First-principles data

HSE run on NaBiNb2O7 (P212121) finished: calculated least direct gap = 4.11 eV, calculated band gap with spin-orbit coupling = 3.98 eV, density = 5.46 g/cm³, energy above competing phases = 31 meV/atom
r2SCAN+rVV10 run on Na2AlBS4 (C2) finished: calculated band gap = 4.09 eV
r2SCAN+rVV10 run on cesium silver antimony chloride double perovskite finished: density-of-states mass of the electrons = 0.93 mₑ, electron mass in the lightest direction = 0.37 mₑ, electron mass in the heaviest direction = 0.37 mₑ, electrons' distance to the next band at their edge = 2.10 eV, density-of-states mass of the holes = 1.12 mₑ, hole mass in the lightest direction = 0.42 mₑ
r2SCAN, for the best-conducting or the mean polarisation run on SrCa3Pt (Cmmm) (remark: above a zero of ε1 at 4.60 eV that is too damped to count) finished: energy of the lowest plasmon for the best-conducting or the mean polarisation = 8.67 eV